DFT (r2SCAN) gives rhombohedral LuBiO3 in R-3, #148 an energy above hull (E_hull) of 69 meV per atom, a cohesive energy of 5.53 eV atom⁻¹, a volumetric mass density of 9.64 g/cc and a formation energy E_f calculated with spin–orbit coupling (SOC) of -2.407 eV atom⁻¹.